Task: estimate the r2SCAN+SOC result for monoclinic Sr2Pd3ZnAlGa3 in Cm.
Answer: electronic density of states near the Fermi level (within about 0.4 eV) 0.490 states/eV per atom

Task: estimate the r2SCAN+SOC result for Sc substituting for Hf in Be2Hf in P6/mmm (1 in 12).
Answer: electronic density of states near the Fermi level (within about 0.4 eV) 0.524 states/eV per atom